Relaxed structures from a DFT study of interstitial C at the 30° Shockley partial in C (Fd-3m)

They can include metastable forms and reference structures, such as a clean host or a free molecule. Learned potentials proposed many of the starting structures, and made any amorphous part.

The defect in the dipole's cell (C577, charge -2), relaxed in r2SCAN:
577
Lattice="13.4648 -12.3769 0.6472 12.7765 12.3769 -0.4994 0 0 10.0687" pbc="T T T"
C 7.856 5.92 -0.174
C 10.808 3.85 -0.054
C 16.608 4.387 -0.067
C 12.254 5.906 -0.052
C 16.602 5.916 -0.081
C 9.331 6.424 -0.11
C 18.047 6.436 -0.124
C 9.35 7.969 -0.095
C 9.397 1.782 -0.021
C 13.762 1.8 0.018
C 10.841 2.308 -0.014
C 15.195 2.322 -0.003
C 15.169 3.862 -0.037
C 12.262 4.366 -0.041
C 13.708 6.421 -0.047
C 13.721 7.96 -0.036
C 10.827 8.479 -0.046
C 15.171 8.471 -0.043
C 10.88 10.021 -0.003
C 15.198 10.01 -0.009
C 12.349 10.54 0.026
C 8.113 -0.294 0.136
C 12.387 -0.264 0.089
C 9.503 0.235 0.079
C 13.816 0.255 0.071
C 8.139 -1.856 0.208
C 16.828 -1.783 0.18
C 18.384 -4.354 0.314
C 6.733 -3.944 0.314
C 6.733 -2.457 0.305
C 20.563 0.091 0.315
C 5.276 -4.427 0.376
C 19.861 -3.825 0.391
C 19.88 -2.198 0.369
C 3.854 -1.859 0.467
C 21.514 -1.852 0.583
C 3.89 -0.28 0.558
C 2.513 0.251 0.619
C 21.817 -0.344 0.666
C 2.633 1.817 0.739
C 25.91 -0.267 0.756
C 24.505 0.255 0.776
C 4.13 2.319 0.803
C 4.161 3.866 0.864
C 21.636 2.358 0.996
C 21.668 3.896 1.009
C 5.642 4.362 0.979
C 7.122 6.447 1.049
C 8.604 3.843 1.141
C 18.764 4.439 1.132
C 18.767 5.945 1.118
C 6.026 -0.437 1.203
C 7.18 1.745 1.157
C 20.125 1.997 1.183
C 8.634 2.295 1.19
C 17.341 2.356 1.227
C 12.995 3.854 1.229
C 17.329 3.891 1.188
C 10.067 4.363 1.182
C 14.44 4.372 1.221
C 10.062 5.908 1.17
C 14.432 5.909 1.209
C 11.527 6.421 1.2
C 15.879 6.425 1.19
C 11.543 7.963 1.215
C 15.887 7.956 1.197
C 13.006 8.476 1.233
C 14.549 -0.255 1.345
C 11.648 0.249 1.338
C 15.963 0.27 1.327
C 11.584 1.793 1.271
C 15.919 1.817 1.266
C 13.024 2.313 1.265
C 13.047 10.019 1.273
C 14.501 10.536 1.277
C 11.763 -10.55 1.372
C 13.213 -10.031 1.38
C 13.24 -8.488 1.426
C 14.701 -7.974 1.445
C 13.227 -3.863 1.445
C 13.191 -2.321 1.413
C 10.282 -1.819 1.421
C 14.629 -1.801 1.407
C 10.22 -0.274 1.364
C 18.723 -0.157 1.389
C 7.345 0.202 1.353
C 10.341 -7.971 1.468
C 10.347 -6.436 1.481
C 14.711 -6.43 1.466
C 11.795 -5.919 1.461
C 16.175 -5.916 1.499
C 11.782 -4.381 1.454
C 16.165 -4.368 1.49
C 8.882 -3.886 1.499
C 17.629 -3.841 1.531
C 8.857 -2.348 1.467
C 17.593 -2.291 1.488
C 19.052 -1.712 1.528
C 19.949 0.572 1.498
C 19.117 -6.448 1.622
C 7.448 -5.935 1.566
C 7.446 -4.418 1.56
C 6.008 -1.91 1.552
C 20.598 -4.365 1.69
C 4.554 -3.913 1.66
C 4.573 -2.392 1.673
C 22.093 -3.891 1.807
C 4.74 0.214 1.793
C 22.153 -2.363 1.856
C 23.639 -1.836 1.916
C 1.797 -0.271 1.86
C 0.385 0.255 1.892
C 23.76 -0.264 2.021
C 22.365 0.259 2.029
C 4.865 1.767 2.059
C 22.376 1.834 2.175
C 6.383 2.249 2.304
C 6.383 3.825 2.288
C 20.945 4.425 2.3
C 7.856 5.917 2.344
C 19.452 2.514 2.418
C 19.471 3.978 2.389
C 7.856 4.355 2.36
C 16.601 5.921 2.44
C 9.33 6.423 2.412
C 18.046 6.445 2.399
C 9.345 7.97 2.428
C 9.388 1.78 2.5
C 13.76 1.801 2.538
C 18.043 1.877 2.502
C 10.838 2.306 2.506
C 15.191 2.325 2.52
C 10.806 3.849 2.465
C 15.167 3.864 2.484
C 12.261 4.366 2.478
C 16.605 4.392 2.455
C 12.254 5.907 2.466
C 13.709 6.421 2.471
C 13.722 7.962 2.483
C 10.822 8.48 2.474
C 15.175 8.474 2.475
C 10.869 10.024 2.52
C 15.21 10.015 2.507
C 12.338 10.541 2.547
C 13.92 -10.552 2.624
C 12.389 -0.263 2.608
C 16.661 -0.237 2.629
C 9.463 0.238 2.611
C 13.813 0.256 2.592
C 18.019 0.302 2.597
C 11.043 -10.027 2.656
C 15.389 -10.035 2.652
C 11.064 -8.486 2.703
C 15.424 -8.492 2.704
C 12.516 -7.972 2.696
C 12.523 -6.432 2.714
C 13.977 -5.917 2.719
C 9.613 -4.391 2.745
C 13.965 -4.376 2.713
C 11.051 -3.869 2.713
C 15.417 -3.858 2.727
C 11.019 -2.329 2.682
C 15.375 -2.316 2.691
C 8.116 -1.837 2.731
C 12.451 -1.808 2.66
C 16.816 -1.785 2.703
C 8.022 -0.302 2.664
C 16.898 -7.986 2.755
C 8.177 -6.438 2.799
C 16.909 -6.433 2.776
C 9.622 -5.923 2.754
C 18.381 -5.92 2.843
C 18.379 -4.355 2.828
C 6.713 -3.899 2.837
C 6.7 -2.355 2.827
C 5.271 -4.414 2.897
C 19.856 -3.825 2.894
C 19.853 -2.25 2.872
C 3.889 -1.858 2.983
C 21.394 -1.78 3.081
C 3.995 -0.301 3.064
C 2.558 0.246 3.12
C 20.223 0.443 3.145
C 21.56 -0.226 3.245
C 25.885 -0.266 3.277
C 24.469 0.258 3.302
C 2.643 1.812 3.251
C 4.135 2.311 3.316
C 4.163 3.863 3.378
C 21.665 2.383 3.484
C 21.677 3.907 3.519
C 5.643 4.361 3.494
C 20.228 1.917 3.554
C 18.767 5.949 3.645
C 7.12 6.449 3.563
C 7.159 1.738 3.684
C 8.627 2.288 3.71
C 8.6 3.839 3.66
C 12.995 3.853 3.748
C 17.329 3.894 3.713
C 10.066 4.36 3.7
C 14.439 4.372 3.741
C 18.765 4.445 3.659
C 10.06 5.907 3.687
C 14.432 5.908 3.728
C 11.525 6.421 3.718
C 15.878 6.425 3.71
C 11.54 7.965 3.732
C 15.885 7.954 3.717
C 13.004 8.477 3.75
C 18.927 -0.194 3.784
C 11.651 0.249 3.85
C 11.586 1.793 3.789
C 15.918 1.817 3.792
C 13.025 2.313 3.784
C 17.341 2.357 3.753
C 13.044 10.021 3.787
C 14.501 10.537 3.79
C 11.747 -10.55 3.89
C 13.205 -10.03 3.897
C 13.236 -8.488 3.944
C 13.19 -2.322 3.932
C 10.284 -1.819 3.934
C 14.627 -1.802 3.928
C 10.227 -0.273 3.873
C 14.543 -0.256 3.874
C 7.269 0.2 3.938
C 15.953 0.266 3.859
C 10.345 -7.966 3.983
C 14.699 -7.974 3.963
C 10.349 -6.433 3.998
C 14.71 -6.43 3.983
C 11.795 -5.918 3.979
C 16.174 -5.916 4.016
C 11.783 -4.38 3.972
C 16.165 -4.367 4.007
C 8.883 -3.886 4.011
C 13.227 -3.863 3.963
C 17.631 -3.84 4.046
C 8.859 -2.348 3.979
C 17.597 -2.288 4
C 19.07 -1.732 4.025
C 19.117 -6.448 4.138
C 7.449 -5.935 4.076
C 7.447 -4.418 4.068
C 20.593 -4.358 4.204
C 4.551 -3.917 4.185
C 4.563 -2.399 4.21
C 5.984 -1.907 4.163
C 22.077 -3.867 4.312
C 22.106 -2.315 4.362
C 23.608 -1.819 4.426
C 1.801 -0.272 4.365
C 4.663 0.22 4.376
C 0.38 0.256 4.396
C 5.972 -0.434 4.526
C 23.708 -0.256 4.532
C 22.283 0.278 4.566
C 4.845 1.777 4.587
C 22.356 1.838 4.697
C 6.376 2.261 4.825
C 6.38 3.83 4.806
C 20.952 4.41 4.811
C 19.519 2.379 4.882
C 19.502 3.907 4.874
C 7.855 4.357 4.876
C 7.854 5.922 4.859
C 9.326 6.431 4.924
C 18.048 6.438 4.919
C 9.339 7.984 4.938
C 9.397 1.781 5.015
C 18.102 1.837 4.99
C 10.841 2.308 5.022
C 15.196 2.322 5.04
C 10.808 3.849 4.981
C 15.17 3.862 5.003
C 12.261 4.366 4.994
C 16.609 4.388 4.975
C 12.254 5.906 4.982
C 16.603 5.917 4.959
C 13.708 6.421 4.988
C 13.72 7.96 4.999
C 10.818 8.486 4.987
C 15.17 8.471 4.991
C 10.857 10.031 5.032
C 15.198 10.01 5.024
C 13.916 -10.553 5.137
C 12.386 -0.264 5.13
C 16.738 -0.238 5.106
C 9.503 0.235 5.115
C 13.813 0.255 5.114
C 18.174 0.293 5.057
C 13.762 1.8 5.059
C 12.334 10.544 5.058
C 11.032 -10.028 5.176
C 15.389 -10.037 5.166
C 11.06 -8.487 5.221
C 15.424 -8.493 5.219
C 12.514 -7.973 5.213
C 12.523 -6.432 5.232
C 13.978 -5.916 5.237
C 13.967 -4.374 5.23
C 11.049 -3.869 5.231
C 15.421 -3.855 5.243
C 11.017 -2.329 5.2
C 15.385 -2.312 5.206
C 8.139 -1.856 5.244
C 12.45 -1.808 5.179
C 16.834 -1.781 5.212
C 8.113 -0.294 5.171
C 16.898 -7.987 5.271
C 8.176 -6.442 5.316
C 16.91 -6.434 5.292
C 9.621 -5.925 5.271
C 9.611 -4.391 5.263
C 18.379 -4.354 5.345
C 6.734 -2.457 5.341
C 18.381 -5.919 5.36
C 5.276 -4.426 5.417
C 6.733 -3.943 5.352
C 19.854 -3.821 5.412
C 19.856 -2.244 5.394
C 3.855 -1.858 5.501
C 21.384 -1.77 5.618
C 3.891 -0.28 5.59
C 2.514 0.251 5.65
C 25.881 -0.265 5.785
C 21.52 -0.222 5.821
C 24.453 0.261 5.815
C 2.632 1.817 5.772
C 4.13 2.319 5.837
C 4.161 3.867 5.898
C 21.661 2.371 6.013
C 21.675 3.895 6.04
C 5.642 4.363 6.013
C 20.243 0.406 6.092
C 20.239 1.862 6.116
C 7.119 6.451 6.081
C 6.026 -0.437 6.237
C 7.18 1.745 6.191
C 8.634 2.295 6.224
C 8.603 3.843 6.175
C 17.346 3.874 6.22
C 10.066 4.363 6.214
C 18.784 4.4 6.162
C 10.061 5.909 6.2
C 14.433 5.908 6.244
C 18.778 5.925 6.154
C 11.526 6.421 6.232
C 15.88 6.425 6.226
C 11.542 7.964 6.245
C 15.887 7.956 6.232
C 18.956 -0.203 6.342
C 11.585 1.793 6.307
C 15.944 1.81 6.299
C 13.026 2.312 6.301
C 17.375 2.337 6.257
C 12.995 3.853 6.265
C 14.441 4.371 6.257
C 13.005 8.477 6.264
C 13.047 10.02 6.301
C 14.502 10.536 6.306
C 11.742 -10.549 6.408
C 13.204 -10.032 6.413
C 13.195 -2.32 6.448
C 14.637 -1.8 6.442
C 10.22 -0.275 6.4
C 14.571 -0.257 6.381
C 7.345 0.202 6.388
C 11.647 0.248 6.375
C 16.006 0.266 6.358
C 13.235 -8.489 6.46
C 10.343 -7.97 6.503
C 14.699 -7.975 6.479
C 10.348 -6.436 6.516
C 14.71 -6.43 6.5
C 11.795 -5.919 6.496
C 16.175 -5.916 6.533
C 11.784 -4.38 6.488
C 16.167 -4.367 6.524
C 8.882 -3.888 6.534
C 13.23 -3.862 6.479
C 8.857 -2.349 6.502
C 17.603 -2.288 6.517
C 10.282 -1.82 6.457
C 7.452 -5.944 6.601
C 7.447 -4.422 6.595
C 17.632 -3.84 6.564
C 6.009 -1.909 6.587
C 19.069 -1.736 6.55
C 19.117 -6.446 6.656
C 20.594 -4.356 6.723
C 4.555 -3.913 6.696
C 4.573 -2.391 6.708
C 22.08 -3.866 6.829
C 4.741 0.215 6.826
C 22.111 -2.316 6.883
C 23.618 -1.82 6.946
C 1.8 -0.271 6.884
C 0.39 0.256 6.913
C 23.735 -0.258 7.062
C 22.31 0.274 7.104
C 4.866 1.768 7.092
C 22.364 1.835 7.222
C 6.383 2.249 7.338
C 6.383 3.826 7.322
C 20.954 4.402 7.333
C 19.523 2.375 7.428
C 19.506 3.898 7.404
C 7.855 4.357 7.393
C 7.855 5.921 7.376
C 9.33 6.426 7.437
C 18.052 6.433 7.429
C 9.388 1.78 7.534
C 18.108 1.833 7.515
C 10.838 2.306 7.54
C 15.204 2.32 7.549
C 10.806 3.849 7.498
C 15.174 3.86 7.515
C 12.261 4.366 7.511
C 16.615 4.382 7.484
C 12.254 5.907 7.498
C 16.606 5.915 7.471
C 13.709 6.422 7.504
C 9.347 7.972 7.451
C 13.722 7.962 7.515
C 10.826 8.479 7.5
C 15.176 8.474 7.507
C 10.878 10.019 7.542
C 15.211 10.016 7.538
C 12.395 -0.264 7.641
C 16.752 -0.239 7.634
C 9.462 0.237 7.645
C 13.825 0.255 7.623
C 18.179 0.292 7.596
C 13.768 1.799 7.57
C 12.348 10.54 7.569
C 13.921 -10.551 7.654
C 11.037 -10.028 7.699
C 15.389 -10.034 7.684
C 11.062 -8.487 7.74
C 15.424 -8.491 7.738
C 12.515 -7.972 7.731
C 12.524 -6.432 7.749
C 13.968 -4.374 7.747
C 11.051 -3.871 7.747
C 11.02 -2.33 7.716
C 15.388 -2.312 7.723
C 12.454 -1.808 7.694
C 16.838 -1.783 7.731
C 8.021 -0.303 7.699
C 16.898 -7.985 7.789
C 8.178 -6.452 7.834
C 16.91 -6.432 7.81
C 9.622 -5.928 7.789
C 13.979 -5.916 7.754
C 9.613 -4.395 7.78
C 15.423 -3.855 7.761
C 8.116 -1.838 7.765
C 18.382 -5.918 7.878
C 5.274 -4.42 7.93
C 18.381 -4.353 7.864
C 6.714 -3.902 7.871
C 19.858 -3.82 7.935
C 6.7 -2.356 7.861
C 19.861 -2.243 7.919
C 3.889 -1.857 8.016
C 21.396 -1.777 8.139
C 3.995 -0.3 8.096
C 2.561 0.247 8.15
C 25.914 -0.266 8.29
C 21.573 -0.241 8.346
C 24.518 0.256 8.312
C 2.644 1.812 8.283
C 4.136 2.312 8.349
C 4.164 3.864 8.412
C 21.668 2.368 8.547
C 5.643 4.362 8.529
C 21.679 3.895 8.565
C 7.121 6.451 8.598
C 7.158 1.738 8.718
C 20.235 1.897 8.68
C 8.627 2.289 8.743
C 8.6 3.84 8.693
C 17.339 3.88 8.735
C 10.066 4.361 8.732
C 18.777 4.413 8.677
C 10.061 5.908 8.718
C 18.774 5.93 8.667
C 11.527 6.42 8.75
C 15.879 6.423 8.741
C 15.886 7.953 8.749
C 11.587 1.793 8.82
C 15.934 1.812 8.813
C 13.027 2.312 8.814
C 17.36 2.344 8.771
C 12.996 3.853 8.78
C 14.442 4.37 8.771
C 14.433 5.907 8.759
C 11.544 7.963 8.763
C 13.007 8.477 8.782
C 13.05 10.02 8.818
C 14.505 10.537 8.822
C 11.762 -10.549 8.922
C 13.211 -10.028 8.93
C 10.228 -0.273 8.906
C 14.562 -0.256 8.894
C 18.908 -0.203 8.886
C 11.652 0.249 8.881
C 15.986 0.267 8.872
C 13.239 -8.486 8.978
C 10.346 -7.969 9.022
C 14.701 -7.973 8.997
C 10.349 -6.436 9.034
C 14.711 -6.429 9.018
C 11.796 -5.919 9.013
C 11.784 -4.38 9.006
C 16.168 -4.367 9.042
C 8.883 -3.888 9.044
C 13.229 -3.862 8.996
C 8.859 -2.349 9.013
C 13.194 -2.321 8.964
C 17.604 -2.293 9.04
C 10.284 -1.819 8.967
C 14.634 -1.801 8.958
C 7.268 0.2 8.972
C 20.287 0.395 8.99
C 7.451 -5.943 9.107
C 16.175 -5.915 9.05
C 7.447 -4.422 9.1
C 17.633 -3.841 9.084
C 19.071 -1.738 9.081
C 19.118 -6.447 9.173
C 20.597 -4.357 9.244
C 4.551 -3.918 9.216
C 4.563 -2.399 9.243
C 5.983 -1.907 9.196
C 22.095 -3.886 9.338
C 22.154 -2.361 9.391
C 23.658 -1.838 9.446
C 1.809 -0.271 9.397
C 4.662 0.22 9.41
C 0.397 0.256 9.426
C 23.832 -0.272 9.528
C 5.971 -0.434 9.56
C 22.478 0.24 9.564
C 4.845 1.777 9.622
C 22.392 1.815 9.741
C 6.38 3.829 9.84
C 6.376 2.261 9.859
C 19.489 3.927 9.924
C 7.855 4.357 9.91
C 20.948 4.411 9.851
C 18.07 1.853 10.031
C 19.483 2.423 9.956
C 16.709 -0.236 10.148
C 18.105 0.304 10.116
C 13.925 -10.552 10.17
C 11.05 -10.025 10.216
C 15.393 -10.036 10.2
C 12.518 -7.971 10.249
C 11.017 -2.329 10.233
C 15.382 -2.313 10.24
C 12.45 -1.808 10.211
C 11.067 -8.486 10.257
C 15.426 -8.492 10.253
C 16.899 -7.987 10.306
C 12.524 -6.431 10.266
C 16.91 -6.434 10.327
C 9.62 -5.925 10.306
C 13.979 -5.916 10.271
C 9.61 -4.391 10.296
C 13.967 -4.374 10.264
C 11.049 -3.869 10.264
C 15.421 -3.856 10.278
C 8.175 -6.441 10.351
C 18.382 -5.919 10.395
